Simulation summary

Crystal  Symmetry  System  Functional  Remark  Result
non-crystalline In–Ga–Zn oxide with [In]:[Ga]:[Zn] = 1:2:1  -  O atom (bonded to 1 In and 2 Ga; 3.66 Å from the defect) at an O vacancy holding one H (charge -1; as H on metal; the missing O was bonded to 1 In, 1 Ga and 1 Zn; nearest metals Zn at 1.7 Å, Ga at 1.9 Å, In at 2.6 Å, Ga at 3.0 Å and Ga at 3.4 Å)  HSE06 on r²SCAN geometries  such values missed their lab check; a learned potential made the glass; it may ionize in a larger cell; metals trap two of the electrons, and in HSE06 such forms are almost never as stable as charge +1  quadrupole coupling C_Q of ¹⁷O -3.75 MHz
amorphous In-Ga mixed oxide with a molar In-to-Ga ratio of 3:1  -  O atom (bonded to 1 In and 2 Ga; 3.41 Å from the defect) at two interstitial H from a split H2 (charge 0; as one H on metal and a hydroxyl; the metals nearest to either H are In at 1.9 Å, In at 2.4 Å, Ga at 2.4 Å, In at 2.5 Å and In at 2.9 Å)  LAK on r²SCAN geometries  such values missed their lab check; a learned potential made the glass  quadrupole coupling C_Q of ¹⁷O 4.41 MHz
amorphous In-Ga-Zn oxide (In:Ga:Zn = 1:3:6)  -  O atom (neighbours Ga at 1.88 Å (which has 4 O), Ga at 1.90 Å (3 O), Ga at 1.94 Å (4 O); 3.78 Å from the defect) at an O vacancy holding one H (charge 0; as H on metal; the missing O was bonded to 1 Ga and 3 Zn; nearest metals Zn at 1.8 Å, Zn at 2.0 Å, Ga at 2.2 Å, Zn at 2.5 Å and Zn at 3.2 Å)  r²SCAN  a learned potential made the glass; this form is never the stable one in HSE06  net s spin on the atom (in its PAW sphere) 0.016 electrons; net p spin on the atom (in its PAW sphere) 0.074 electrons
hexagonal BN  -  Al substituting for B neighboring Si substituting for B, at the measured lattice, charge 0, spin 1/2, about C1 symmetry, nucleus: Al with 4 N at 1.75 to 2.07 Å, part of the defect, 2.78 Å from the atom with the most spin  PBEsol on HSE06 geometries  -  quadrupole coupling eQVzz/h of ²⁷Al 18.0 MHz; net spin on the atom (in its Voronoi cell) 0.003 electrons
reaction Ni(EtCp)2(g) → Ni(s) + 2 cyclo[C(CHCH3)CHCHCHCH](g) + H2(g)  -  -  rev-vdW-DF2  this method missed its lab check, putting depositions too far uphill  electronic reaction energy 1.43 eV; reaction free energy with each gas at 1 bar (200 °C) -0.26 eV; reaction free energy with each gas at 1 bar (300 °C) -0.55 eV; reaction free energy with each gas at 1 bar (400 °C) -0.84 eV
non-crystalline In–Ga–Zn oxide with [In]:[Ga]:[Zn] = 5:1:3  -  O atom (of a hydroxyl; neighbours In at 2.24 Å (which has 5 O), In at 2.25 Å (6 O), In at 2.26 Å (5 O); H at 1.023 Å; 1.02 Å from the defect) at an O vacancy holding two H (charge +2; as one H on metal and a hydroxyl; the missing O was bonded to 2 In and 2 Zn; nearest metals In at 1.9 Å, Zn at 2.1 Å, Zn at 2.2 Å, In at 2.6 Å and Zn at 3.7 Å)  LAK on r²SCAN geometries  such values missed their lab check; a learned potential made the glass  quadrupole coupling C_Q of ¹⁷O -3.53 MHz; field-gradient asymmetry η 0.66
AlN  P63mc  sulfur on the nitrogen sublattice at a threading screw dislocation with b = [0001], pure screw, b = [0001] along its own line, minimum-energy core found, single defect in a cell 10.0 Å long along the line  r²SCAN  this method missed its lab check in Si  binding energy to the dislocation (positive if they attract, charge +1) 3.10 eV
aqueous-phase hydrolysis of the Si-N linkage by water in the SiF3-NHSi(CH3)3 cluster representing SiCN  -  3 additional explicit water molecules, pure water, associative mechanism  LC-ωPBE-D3(BJ)/SMD//B3LYP-D4  this method missed its lab check; in ωB97M-V/SMD it lies below a neighboring minimum, so is no barrier from that side  Gibbs energy of the second transition state relative to the separated reactants (H transfer, 25 °C) 21.3 kJ/mol; Gibbs energy of the third transition state relative to the separated reactants (H transfer, 25 °C) 15.5 kJ/mol
near-interface N vacancy in SiO2/GaN(1-100)  -  0.5 Å into GaN from interface 1, local environment 3 Ga + 1 Si  HSE06  one site in one model; the defect moves or rebonds away from this site; includes a wider rearrangement of the stack; this method missed its lab check  effective correlation energy U (charge +2) -0.75 eV
amorphous In-Ga mixed oxide with a molar In-to-Ga ratio of 1:5  -  hydroxyl's O at interstitial H (charge +1)  r²SCAN  such values missed their lab check; a learned potential made the glass; some sites include a lasting rearrangement of the glass  size of the quadrupole coupling C_Q of ¹⁷O (mean over 32 sites) 5.97 MHz; size of the quadrupole coupling C_Q of ¹⁷O (lowest of 32 sites) 3.17 MHz; size of the quadrupole coupling C_Q of ¹⁷O (highest of 32 sites) 8.18 MHz; scatter (1σ) of the size of the quadrupole coupling C_Q of ¹⁷O (over 32 sites) 1.13 MHz; size of the quadrupole coupling C_Q of ¹⁷O (mean over the 14 sites where it's bonded to 2 Ga) 6.65 MHz; size of the quadrupole coupling C_Q of ¹⁷O (mean over the 5 sites where it's bonded to 2 In and 1 Ga) 5.63 MHz
non-crystalline In–Ga–Zn oxide with [In]:[Ga]:[Zn] = 5:1:6  -  Zn atom (bonded to 4 O; 2.41 Å from the defect) at interstitial H (charge -1; as a hydroxyl; nearest metals Zn at 2.4 Å, In at 2.4 Å, Zn at 2.4 Å, In at 2.5 Å and Zn at 2.9 Å)  r²SCAN  not checked against measurements; a learned potential made the glass; the structure isn't a minimum in HSE06; it may ionize in a larger cell; metals trap two of the electrons, and in HSE06 such forms are almost never as stable as charge +1; without the cell's charged background, about 0.2 eV higher per unit of positive charge; with the core hole its sign may differ  initial-state Zn 1s binding-energy shift (relative to its element's mean in the defect-free film) 0.11 eV; initial-state Zn 1s binding-energy shift (relative to the same atom without the defect) 0.18 eV
hydroxylated β-Ga2O3(010) (5.8 terminal OH/nm², 5.8 bridging OH/nm²)  -  F atom (in F5W; bonded to W; accepting an H bond from O; one of 4 alike) of the adsorbed product of the step O-H* + WF6 → O-WF5* + HF, coverage 0.73 × 10¹⁴ cm⁻²  HSE06 ΔSCF on r²SCAN+rVV10 geometries  its lab check passed, but had no case like this; the product may have lower forms  core-level F 1s binding energy (from the vacuum level of the adsorbate-free surface, calibrated to one measured line) 691.08 eV